Simulation summary

formula; space group; case; theory; calculated direct gap Eg,dir [eV]
MgZnSe2; No. 160; +3% biaxial (0001) strain at constant perpendicular cell length; HSE06 hybrid DFT; 2.416
HgGaI4; No. 2; -; DFT-LDA; 1.794
ScAlN2; No. 156; -2.4% biaxial (0001) strain at constant perpendicular cell length; HSE06 hybrid DFT; 4.177
Au2SnS3; Cc; -; HSE06 hybrid DFT; 1.891
Cs2Sb2OTe3; No. 1; -; DFT-LDA; 1.298
NaLiMgSe2; No. 119; -; HSE06 hybrid DFT; 3.038
Rb2LiIrBr6; No. 164; +2.4% biaxial (11-20) strain at constant perpendicular cell length; HSE06 hybrid DFT; 3.258
ScSbO4; No. 65; -; HSE06 hybrid DFT; 3.382